Computed values

DFT-LDA predicts that Sn3InO (space group Pm-3m) (+2% biaxial strain in the (001) plane) has a volume of 22.5 Å^3/atom.

r²SCAN gives Ga2Al2N3P (space group No. 156) (5 GPa) a volume of 12.5 Å^3/atom.

r²SCAN+D4 predicts that In4As2PSb (space group No. 82) (+2% biaxial strain parallel to (001)) has a volume of 29.5 Å^3/atom.

r²SCAN predicts that LiBiOSe (space group No. 129) (-0.75% biaxial strain parallel to (001)) has a volume of 17.6 Å^3/atom.

HSE gives LaLuV2O8 (space group No. 119) (+1% biaxial strain parallel to (001)) a volume of 14.2 Å^3/atom.

HSE predicts that ScCu4Zn (space group F-43m) has a volume of 14.0 Å^3/atom.

vdW-DF3-opt1 predicts that Sr2MgI6 (space group C2/m) has a volume of 40.7 Å^3/atom.

HSEsol predicts that LaLuAg2Cu2Zn6 (space group No. 44) (-0.8% biaxial strain parallel to (010)) has a volume of 17.0 Å^3/atom.